Crystal	Space group	System	Functional	Result
C₂H₇N₃O₂	P1̄, No. 2	-	HSE06+D3	calculated Eg 5.2 eV
Li₂CaZrAs₄	P4mm, No. 99	+0.75% isotropic strain within the (110) plane	LDA	electronic DOS in a window of about ±0.2 eV centered on the Fermi energy 0.341 states/eV per atom
Rh₂CoAs	I4/mmm, No. 139	-	PBEsol	net magnetization 0.5 μ_B/atom
TiAg₂Al	P4/mmm, No. 123	-	HSE12	compression modulus 103 GPa
CsOsBr₆	R3̄m, No. 166	-	r²SCAN	me* 0.61 m_e
K₂SrPbSi₂O₇	P3, No. 143	-	MN12-SX	calculated minimum direct band gap 4.522 eV; median ħω of optical transitions 10.58 eV
Ge2N2O	Cmc21	+3.38% shear strain between [100] and [010]	r²SCAN	directional harmonic mean hole mass ⟨1/mh*⟩⁻¹ 1.405 m_e; strain energy 2.215 meV per atom; τ 1.573 GPa
Pd₃Te₈	R3̄, No. 148	-	MACE-MPA-0 (machine-learned potential)	lowest optical phonon frequency at Γ (imaginary shown as negative) 46.47 cm-1